DFT results

1. 1T-niobium ditelluride, +0.75% uniaxial strain along [11-20]: optB86b-vdW electronic density of states near the Fermi level (within about 0.2 eV) 0.689 states/eV per atom, average v$_F$ 4.276 10⁵ m/s, total energy per atom referenced to zero strain 0.401 meV/atom, longitudinal stress in uniaxial tension (+) or compression (−) 0.688 GPa
2. HfZrCO (space group #123): SCAN electronic density of states near the Fermi level (within about 0.2 eV) 0.345 states/eV per atom, average v$_F$ 7.794 10⁵ m/s
3. Zr$_2$Ti$_2$BiSb (space group #107): r²SCAN electronic density of states near the Fermi level (within about 0.2 eV) 0.630 states/eV per atom
4. CaLa$_2$Ga$_3$ (space group #123), +2.4% uniaxial strain along [001]: LDA electronic density of states near the Fermi level (within about 0.2 eV) 0.813 states/eV per atom
5. Ag$_2$Rh$_5$ (space group #139), +2% uniaxial strain along [001]: AM05 electronic density of states near the Fermi level (within about 0.2 eV) 1.183 states/eV per atom
6. Hf2N (space group R-3m): WC electronic density of states near the Fermi level (within about 0.2 eV) 0.724 states/eV per atom, average v$_F$ 3.829 10⁵ m/s
7. Sc$_2$Ru$_3$Ir (space group #166): LDA electronic density of states near the Fermi level (within about 0.2 eV) 0.897 states/eV per atom
8. Ni2CuSn (space group I4/mmm): r2SCAN+rVV10 electronic density of states near the Fermi level (within about 0.2 eV) 0.535 states/eV per atom, average v$_F$ 5.403 10⁵ m/s
9. tungsten tetraboride (WB$_4$) (space group #194): SCAN electronic density of states near the Fermi level (within about 0.2 eV) 0.099 states/eV per atom
10. LaScSe2 (space group P4/mmm), on the lattice of YScSe2: LDA electronic density of states near the Fermi level (within about 0.2 eV) 0.573 states/eV per atom, average v$_F$ 6.362 10⁵ m/s
11. Y$_2$CuGa (space group #225): r²SCAN electronic density of states near the Fermi level (within about 0.2 eV) 0.621 states/eV per atom, average v$_F$ 3.233 10⁵ m/s
12. PtIn2 (space group Fm-3m), +4.5% shear strain between [110] and [001]: HSE06 electronic density of states near the Fermi level (within about 0.2 eV) 0.332 states/eV per atom, average v$_F$ 12.99 10⁵ m/s, total energy per atom referenced to zero strain 6.205 meV/atom, τ 1.730 GPa